Computed values

PBE0-D3(BJ) on r2SCAN+rVV10 geometries predicts that the reaction Si-N + HBr → Si-Br + H-N of one molecule with one Si-N bond in Si₄O₅N₂ glass (attack at Si bearing 2 O and 2 N, one 1.73 Å bond chosen as representative, leaving N attached to 3 Si with its other bonds 107° and 129° from it) (remark: a learned potential made the glass; the highest of 2 saddles; the attacked bond doesn't fully break) has a calculated zone-center band gap of the transition-state supercell of 5.32 eV.